Calculated properties

DFT (r2SCAN) predicts that GaZn2Fe (I4/mmm) has an interband imaginary permittivity ε″ at 0.5 eV of 28, an interband imaginary permittivity ε″ at 0.75 eV of 29, an interband imaginary permittivity ε″ at 1 eV of 40, an interband imaginary permittivity ε″ at 1.25 eV of 42, an interband imaginary permittivity ε″ at 1.5 eV of 31 and an interband imaginary permittivity ε″ at 2 eV of 30.